- 4H-carborundum (P6<sub>3</sub>mc), nearest-neighbor N<sub>i</sub>–C<sub>i</sub> pair, 4H polytype, charge +1, Cs symmetry, local vibrational mode: the 3rd highest of 5: r2SCAN fraction of the mode's kinetic energy on one C atom 1.34 Å from the defect C atom 0.60, fractional contribution of the defect's nitrogen atom to the kinetic energy of the mode 0.24, fractional contribution of the defect's carbon atom to the kinetic energy of the mode 0.07, fraction of the mode's kinetic energy on one C atom 1.42 Å from the defect C atom 0.04, kinetic energy distribution (KED) fraction for one silicon atom in the vicinity of the defect 0.03, angle between the c axis and the displacement of the defect N atom 77 °